formula, symmetry, case, experiment, method, remark, result
rhombohedral AsCl3, "R-3, no. 148", at 8 GPa, -, HSE06+D3, without LO-TO splitting, ω_max(Γ) 400 cm⁻¹
hexagonal Ti6Sn2As, "P-62m, no. 189", -, -, DFT (PBEsol), -, B_0 128 GPa
stannite Cu2CdSnS4, I-42m, -, band gap 1.41 eV, HSE06 hybrid DFT, -, theoretical minimum direct band gap 1.237 eV
monoclinic Ti5Fe, "C2/m, no. 12", -, -, DFT (PBEsol), -, mean first-shell distance at the Ti site 2.838 Å